Computed values

At the GFN1-xTB (tight binding) level, GaAl2As3 (C222) (remark: without LO-TO splitting) shows a highest zone-center phonon of 350 cm-1.
At the SevenNet-0+D3(BJ) (machine-learned potential) level, monoclinic SnBr2I2 (C2/c) (pressurized to 4.5 GPa) (remark: without LO-TO splitting) shows a highest zone-center phonon of 260 cm-1.
At the PBEsol level, trigonal In3Al2GaSb6 (indium aluminum gallium antimonide) (P31m) (under biaxial strain of -0.75% in the (0001) plane) (remark: without LO-TO splitting) shows a highest zone-center phonon of 300 cm-1.
According to PBEsol, trigonal Sn3Ge8Pb (P3m1) (under biaxial strain of -2.25% in the (11-20) plane) (remark: without LO-TO splitting) has a highest zone-center phonon of 261 cm-1.
At the r²SCAN level, hexagonal Ba-Mg-Cd compound BaMgCd (P-6m2) (fixed BaMgAg cell) (remark: without LO-TO splitting) shows a highest zone-center phonon of 220 cm-1.
According to SevenNet-0 (machine-learned potential), tetragonal Tl2HgSiSe4 (I-42m) ([110]–[001] shear strain: +3.6%) (remark: without LO-TO splitting) has a highest zone-center phonon of 352 cm-1.
At the PET-OMat-S (machine-learned potential) level, cubic Ta-Mn-Ru compound TaMn4Ru (F-43m) (remark: without LO-TO splitting) shows a highest zone-center phonon of 277 cm-1.
At the SevenNet-0 (machine-learned potential) level, Hf2SiN (P63/mmc) (remark: without LO-TO splitting) shows a highest zone-center phonon of 377 cm-1.
According to HSE06, trigonal Y-Au-Ag compound Y3AuAg2 (P-3m1) (remark: without LO-TO splitting) has a highest zone-center phonon of 147 cm-1.
At the PBEsol level, trigonal ordered Rb0.5Cs0.5HgAs (P-3m1) (remark: without LO-TO splitting) shows a highest zone-center phonon of 151 cm-1.
At the HSE06 level, orthorhombic Ni-Pt-Al compound Ni2PtAl3 (Cmmm) (fixed Ni2CuAl3 cell) (remark: without LO-TO splitting) shows a highest zone-center phonon of 375 cm-1.
At the PBEsol level, rhombohedral ZnIn4Sb4S (R3m) (remark: without LO-TO splitting) shows a highest zone-center phonon of 291 cm-1.
According to PET-MAD-S 1.6 (machine-learned potential), NiAs-type palladium monotelluride (under biaxial strain of +2.4% in the (10-10) plane) (remark: without LO-TO splitting) has a highest zone-center phonon of 141 cm-1.
At the PET-MAD-S 1.6 (machine-learned potential) level, tetragonal Ag4SnSb (silver tin antimonide) (P4/mmm) (+1.5% biaxial strain in (110), no Poisson relaxation) (remark: without LO-TO splitting) shows a highest zone-center phonon of 136 cm-1.
According to PBEsol, LuTaSe4 (P2/c) (-2% uniaxial strain along [010]) (remark: without LO-TO splitting) has a highest zone-center phonon of 268 cm-1.
According to HSE06, orthorhombic PdSb2 (palladium diantimonide) (Pnnm) (-1.2% uniaxial strain parallel to [010]) (remark: without LO-TO splitting) has a highest zone-center phonon of 216 cm-1.
At the HSE06 level, orthorhombic Zr-Fe-Al compound Zr2Fe2Al (Immm) (remark: without LO-TO splitting) shows a highest zone-center phonon of 330 cm-1.
At the r²SCAN level, monoclinic CaTl2I4 (calcium thallium iodide) (C2/m) (pressurized to 2 GPa) (remark: without LO-TO splitting) shows a highest zone-center phonon of 195 cm-1.
At the PBEsol level, RbZnAuS2 (Cmme) (remark: without LO-TO splitting) shows a highest zone-center phonon of 336 cm-1.
According to SevenNet-0 (machine-learned potential), tetragonal ordered InAs0.2Sb0.8 (I-4) (remark: without LO-TO splitting) has a highest zone-center phonon of 181 cm-1.
At the rVV10 level, trigonal CrGa2Se4 (chromium gallium selenide) (P-3m1) (fixed CrGa2S4 cell) (remark: without LO-TO splitting) shows a highest zone-center phonon of 292 cm-1.
At the PBEsol level, orthorhombic ordered Ge0.5Si0.5O2 (Cmmm) (under biaxial strain of +1% in the (001) plane) (remark: without LO-TO splitting) shows a highest zone-center phonon of 852 cm-1.
According to PBEsol, monoclinic SnZn4Te2Se3 (Cm) (remark: without LO-TO splitting) has a highest zone-center phonon of 226 cm-1.
At the r²SCAN level, orthorhombic ordered ZnSe0.5Te0.5 (Pmm2) (remark: without LO-TO splitting) shows a highest zone-center phonon of 224 cm-1.